DFT results

r2SCAN gives the Ti-H pair (Ti_{Hf}–H_{i}) in monoclinic HfO2 (net spin moment: 0 μB for charge +1, 1 μB for charge 0, metastable defect configuration for charge +1) (remark: the host also self-traps holes; such barriers missed their lab check, and real ones can be far lower) a height of the crossing point above the initial-state minimum in the configuration coordinate diagram, hole capture at q = 0 of 1.20 eV and a hole capture barrier from Marcus theory (initial charge state 0) of 1.04 eV.
HISS gives a substitutional Pd impurity at the Zr site (Pd_{Zr}) in baddeleyite (ZrO2) (net spin moment: 1 μB for charge -1, 0 μB for charge -2, metastable defect configuration for charge -2) (remark: a lower electronic state was found; such barriers missed their lab check, and real ones can be far lower) a classical barrier for electron capture at charge state -1 (configuration-coordinate diagram) of 0.42 eV and an electron capture barrier from Marcus theory (initial charge state -1) of 0.41 eV.
HISS gives a substitutional Cu impurity at the Zn site (Cu_{Zn}) in zinc-blende ZnS (F-43m) (overall spin moment 1 μB when the defect charge is 0, 0 μB when it is -1) (remark: from an extrapolated curve; such barriers missed their lab check, and real ones can be far lower) a height of the crossing point above the initial-state minimum in the configuration coordinate diagram, hole capture at q = -1 of 0.87 eV.
HISS gives the O-vacancy pair (O_{C}–Va_{C}) in 4H-SiC (first defect on the hexagonal (h) and second on the cubic (k) C site, net magnetic moment 1 μB when the charge is +1 and 0 μB when it is 0) (remark: from an extrapolated curve; such barriers missed their lab check, and real ones can be far lower) a height of the crossing point above the initial-state minimum in the configuration coordinate diagram, hole capture at q = 0 of 2.39 eV.
DD-r2SCAN predicts that the Sn-vacancy pair (Sn_{Ga}–Va_{As}) in zinc-blende GaAs (overall spin moment 0 μB when the defect charge is +2, 1 μB when it is +1) (remark: one charge is never the lowest (negative U); the carrier changes its orbital on the way; from an extrapolated curve; such barriers missed their lab check, and real ones can be far lower) has a classical barrier for electron capture at charge state +2 (configuration-coordinate diagram) of 0.02 eV.
r2SCAN predicts that a substitutional Os impurity at the Al site (Os_{Al}) in w-AlN (overall spin moment 2 μB when the defect charge is -1, 3 μB when it is -2) (remark: the carrier changes its orbital on the way; one vibration describes it poorly; such barriers missed their lab check, and real ones can be far lower) has a classical barrier for electron capture at charge state -1 (configuration-coordinate diagram) of 0.03 eV, an electron capture barrier from Marcus theory (initial charge state -1) of 0.00 eV and a hole capture barrier from Marcus theory (initial charge state -2) of 1.76 eV.
HSE06 gives the Si-vacancy pair (Si_{Hf}–Va_{O}) in ordered Hf0.5Zr0.5O2 (Pc) (O site, 2 Hf + 1 Zr neighbours at a mean 2.11 Å, net moment 1 μB at charge -1 and 0 μB at charge -2) (remark: it has rearranged away from the named sites; such barriers missed their lab check, and real ones can be far lower) a classical barrier for electron capture at charge state -1 (configuration-coordinate diagram) of 0.00 eV and an electron capture barrier from Marcus theory (initial charge state -1) of 0.01 eV.
HISS predicts that the Mg-vacancy pair (Mg_{Zn}–Va_{Zn}) in monoclinic InGaZnO4 (P2/m) (ordered cations, spin moment of 1 μB in the +1 charge state and 0 μB in the 0 charge state) (remark: one charge is never the lowest (negative U); such barriers missed their lab check, and real ones can be far lower) has a classical barrier for electron capture at charge state +1 (configuration-coordinate diagram) of 0.03 eV, an electron capture barrier from Marcus theory (initial charge state +1) of 0.05 eV and a hole capture barrier from Marcus theory (initial charge state 0) of 0.00 eV.
DD-r2SCAN predicts that a substitutional Se impurity at the O site (Se_{O}) in wurtzite ZnO (P63mc) (overall spin moment 1 μB when the defect charge is +1, 0 μB when it is 0) (remark: the carrier changes its orbital on the way; such barriers missed their lab check, and real ones can be far lower) has a classical barrier for electron capture at charge state +1 (configuration-coordinate diagram) of 1.23 eV, an electron capture barrier from Marcus theory (initial charge state +1) of 1.70 eV and a hole capture barrier from Marcus theory (initial charge state 0) of 0.00 eV.
HISS gives a substitutional La impurity at the Hf site (La_{Hf}) in zircon-type HfSiO4 (overall spin moment 1 μB when the defect charge is 0, 0 μB when it is -1) (remark: the carrier changes its orbital on the way; from an extrapolated curve; such barriers missed their lab check, and real ones can be far lower) a height of the crossing point above the initial-state minimum in the configuration coordinate diagram, hole capture at q = -1 of 0.06 eV.
HSE06 gives a substitutional Br impurity at the O site (Br_{O}) in bixbyite In2O3 (overall spin moment 1 μB when the defect charge is +2, 0 μB when it is +1) (remark: the host also self-traps holes; such barriers missed their lab check, and real ones can be far lower) a height of the crossing point above the initial-state minimum in the configuration coordinate diagram, hole capture at q = +1 of 0.11 eV.
HSE06 predicts that interstitial Ta (Ta_{i}) in wurtzite GaN (overall spin moment 0 μB when the defect charge is +3, 1 μB when it is +2) (remark: the same atoms are lower as another defect; from an extrapolated curve; such barriers missed their lab check, and real ones can be far lower) has a classical barrier for electron capture at charge state +3 (configuration-coordinate diagram) of 0.08 eV.